DFT results

Crystal & Space group & Theory & Heat of formation [eV atom⁻¹] \\
\hline
Cr5Si2O12 & P-1 & r2SCAN+U+rVV10 & -2.52 \\
ScAl3N4 & Pmn21 & HSE06 & -1.54 \\
BeAg₂SiSe₄ & Pc, #7 & r2SCAN+rVV10 & -0.46 \\
AlCuBPN₄ & I4̄, #82 & r2SCAN+rVV10 & -0.85 \\
BiPd₆As₂ & P6̄2m, #189 & r2SCAN & -0.25 \\
Y₃₀CsN₃₀ & Fmmm, #69 & PBEsol & -1.75 \\
BaCu4Se2S & Cmcm & r2SCAN & -0.72 \\
Ga₂ZnBeAs₂Te₂ & P222₁, #17 & r2SCAN & -0.44 \\